First-principles data

Compound & Symmetry & System & Theory & Remark & Result \\
\hline
C₄H₁₄Br₄N₂Pb (1̄11) surface & P1̄ & Br termination above HBr & r2SCAN+rVV10 & - & surface energy 0.26 J m-2 \\
cesium cobalt chloride (Cs₃CoCl₅) & I4/mcm & (101) slab, half a plane of Cl termination above Cl and Cs, from the bulk band edges & HSE06 & - & ionisation energy 7.33 eV \\
calcium magnesium molybdenum oxide (Ca₂MgMoO₆) & P2₁/c & (010) slab, O termination above O, from the bulk band edges & HSE06 & - & ionisation energy 7.96 eV \\
Y3TaO7 & Cmcm & (001) surface, ending in 2 O over YTa, from the bulk band edges & r²SCAN & - & ionisation energy 6.05 eV \\
alpha-zinc sulphate (110) surface & - & O termination above O, from the bulk band edges & r²SCAN & - & ionisation energy 8.42 eV \\
magnesium zirconium nitride (Mg₄ZrN₄) & P1̄ & Zr_Mg center, atomic position 2i: 0.24, 0.55, 0.93 & HSE06 & further charges may be stable & charge-state transition level (+2/+1) referenced to the VBM 2.31 eV; charge-state transition level (+2/+1) under the CBM 0.10 eV; charge-state transition level (+1/0) referenced to the VBM 2.38 eV; charge-state transition level (+1/0) under the CBM 0.03 eV \\
WC-type ZrSe (101̄1) surface & - & Se termination above Zr and, on the other side, Zr termination above Se & r²SCAN & - & avg. surface energy γs 1.41 J m-2; tensile surface stress averaged over both faces and all in-plane directions 1.5 N/m \\
lanthanum manganese vanadium oxide (La₂MnVO₆) & P2₁/c & (001) slab, 2 O termination above MnV and, on the other side, La₂O₂ termination above 2 O & r2SCAN+U & - & avg. surface energy γs 1.29 J m-2; position of filled surface states above the valence band edge 0.17 eV; tensile surface stress averaged over both faces and all in-plane directions 0.8 N/m \\